Crystal	Space group	Case	Method	Elastic strain energy [meV atom⁻¹]	σ_uniaxial (tensile > 0) [GPa]
HgZnSe2	P3m1	-2% strain applied along the [0001] axis	PBE	2.142	-1.217